Relaxed structures from a DFT study of these cases:
- N on Si's site with added H near the interface of SiO2 on Si0.75Ge0.25(001) strained to Si
- N on Si's site near the interface of SiO2 on Si0.75Ge0.25(001) strained to Si

They can include metastable forms and reference structures, such as a clean host or a free molecule. Learned potentials proposed many of the starting structures, and made any amorphous part.

A periodic cell (Ge20H6O69Si113), relaxed in r2SCAN:
208
Lattice="10.8886 0 0 0 10.8886 0 0.5327 0.1803 30.2467" pbc="T T T"
O 2.822 8.238 0.118
O 8.336 2.757 0.233
Si 1.66 7.149 0.564
Si 3.941 9.361 0.599
Si 1.285 1.327 0.696
Si 7.265 1.61 0.75
Si 4.418 4.144 0.654
Si 7.468 7.414 0.741
Si 9.16 9.132 0.737
Si 9.445 3.824 0.833
Si 2.819 5.461 1.817
Si 2.843 0.086 1.939
Si 0.121 8.248 1.949
Si 5.595 8.25 1.907
Si 8.336 5.57 1.957
Si 5.713 2.811 2.053
Si 8.317 10.895 2.066
Si 0.064 2.66 2.162
Si 4.223 6.821 3.221
Si 4.238 1.443 3.295
Si 1.522 4.122 3.291
Si 9.731 6.85 3.348
Si 1.498 9.601 3.315
Si 7.027 4.197 3.386
Si 6.875 9.599 3.368
Si 9.635 1.321 3.492
Si 2.904 8.222 4.618
Si 2.909 2.813 4.668
Ge 0.172 5.462 4.731
Ge 5.56 5.503 4.71
Si 8.336 8.247 4.663
Ge 5.54 0.07 4.752
Si 8.346 2.803 4.755
Ge 0.158 10.873 4.804
Ge 1.558 1.449 6.099
Ge 6.963 1.454 6.139
Si 4.224 4.127 6.114
Si 9.702 4.109 6.143
Ge 1.574 6.883 6.092
Ge 6.991 6.902 6.086
Si 4.195 9.548 6.099
Si 9.652 9.53 6.15
Si 8.339 0.051 7.501
Si 0.179 2.78 7.507
Si 5.588 2.812 7.503
Si 2.913 5.499 7.497
Si 8.35 5.501 7.461
Si 0.163 8.211 7.488
Si 5.605 8.251 7.471
Si 2.886 10.931 7.473
Si 4.221 1.432 8.816
Si 1.559 4.12 8.848
Si 6.995 4.161 8.824
Si 4.278 6.88 8.838
Si 9.7 6.851 8.832
Si 1.54 9.568 8.833
Si 9.691 1.429 8.856
Si 6.974 9.584 8.85
Ge 5.579 0.084 10.2
Si 2.929 2.792 10.222
Si 8.369 2.853 10.193
Ge 5.622 5.489 10.239
Ge 11.065 5.476 10.216
Si 8.343 8.204 10.185
Si 2.957 8.265 10.192
Ge 11.042 10.905 10.226
Ge 1.575 1.411 11.61
Ge 6.939 1.546 11.561
Si 4.268 4.123 11.645
Si 9.7 4.156 11.644
Ge 1.64 6.851 11.567
Si 9.658 9.521 11.588
Si 4.27 9.604 11.63
Ge 7.023 6.861 11.666
Si 8.261 0.08 12.812
Si 11.09 2.801 12.947
Si 11.089 8.151 12.891
Si 2.995 5.504 13.025
Si 5.647 8.275 12.995
Si 2.941 10.947 13.029
Si 5.62 2.863 13.093
Si 8.378 5.483 13.093
Si 9.632 1.404 14.114
Si 1.537 9.502 14.241
Si 1.601 4.11 14.313
Si 7.016 9.664 14.301
Si 4.268 1.451 14.423
Si 4.336 6.935 14.393
Si 9.805 6.85 14.379
Si 7.022 4.168 14.537
Si 8.992 8.846 15.304
Si 10.647 10.56 15.272
Si 8.338 2.55 15.697
Si 2.779 8.14 15.691
Si 2.976 2.873 15.795
Ge 11.078 5.345 15.77
Ge 5.555 10.885 15.809
Ge 5.812 5.791 15.935
O 11.002 0.243 16.776
O 2.094 2.012 16.908
Si 10.048 3.513 16.924
Si 3.938 9.606 17.049
Si 4.144 4.537 17.081
Si 1.738 6.533 17.104
Si 7.203 1.024 17.168
Si 0.567 1.686 17.384
Si 8.453 9.027 17.511
O 2.944 5.537 17.629
H 3.016 10.596 17.667
Ge 6.838 7.239 17.84
O 8.026 10.609 17.758
H 9.617 3.923 18.274
O 6.733 1.95 18.428
O 4.918 3.889 18.364
O 0.965 7.161 18.397
O 9.674 8.72 18.562
Si 5.103 8.537 18.745
O 0.476 1.436 18.969
Si 6.213 3.308 19.14
O 7.432 4.38 19.247
Si 10.509 7.494 19.233
O 9.544 6.178 19.279
Si 7.939 5.911 19.52
O 5.731 9.809 19.592
O 4.309 7.621 19.847
Si 10.886 1.182 20.473
O 5.712 2.962 20.621
O 9.267 1.052 20.692
O 10.981 8.001 20.695
O 0.634 10.653 20.973
O 7.768 6.259 21.104
Si 5.528 10.329 21.114
O 4.52 0.691 21.223
O 0.508 2.464 21.289
O 3.135 2.892 21.306
Si 4.377 7.626 21.468
Si 4.595 2.271 21.555
Si 10.868 9.321 21.63
O 6.968 10.815 21.642
O 1.483 4.866 21.828
Si 8.54 0.161 21.851
O 2.884 7.233 21.931
O 9.287 9.612 21.887
Si 1.71 3.248 22.006
O 4.875 9.098 21.954
O 5.407 6.545 22.079
Si 6.9 6.059 22.455
Si 2.224 5.991 22.723
O 6.917 4.496 22.886
O 0.73 9.044 23.03
O 5.112 2.52 23.071
O 8.739 0.915 23.264
O 3.443 5.2 23.436
O 1.634 2.743 23.532
O 7.458 6.945 23.694
Si 6.159 3.457 23.875
O 1.243 6.587 23.854
H 2.126 3.2 24.222
Si 0.532 7.989 24.235
O 9.856 7.703 24.392
Si 8.103 1.177 24.718
O 7.187 2.509 24.674
O 5.352 4.342 24.965
Si 3.937 5.106 24.96
Si 8.454 7.187 24.951
O 7.213 10.764 25.143
O 2.776 4.2 25.637
O 4.072 6.583 25.58
O 1.132 8.575 25.602
O 9.334 1.448 25.732
O 8.662 5.781 25.74
H 2.721 10.524 25.919
O 7.9 8.327 25.969
O 5.399 8.88 25.99
Si 6.868 9.561 26.177
O 0.735 2.729 26.455
Si 2.052 9.428 26.626
Si 4.51 7.698 26.671
Si 10.124 2.254 26.884
Si 2.019 3.584 26.92
O 9.296 3.611 27.229
Si 8.928 5.192 27.224
O 3.173 8.409 27.247
O 3.087 2.624 27.656
O 5.226 4.22 27.681
O 6.939 10.229 27.657
O 5.363 6.896 27.805
O 1.108 10.049 27.784
O 1.637 4.835 27.853
O 10.157 6.041 27.893
O 5.39 1.51 27.953
O 10.293 1.215 28.119
O 7.568 5.397 28.067
Si 4.559 2.858 28.279
Si 5.989 5.5 28.351
Si 6.159 0.29 28.709
Si 0.558 5.593 28.779
Si 11.01 10.815 28.805
O 9.925 9.762 29.4
O 1.34 6.819 29.488
H 7.736 7.357 29.55
O 5.092 10.255 29.506
O 7.221 0.987 29.698
O 4.449 3.131 29.873
O 10.909 4.523 29.851
H 2.335 2.452 29.952
O 5.762 5.412 29.958
O 0.932 0.402 30.116
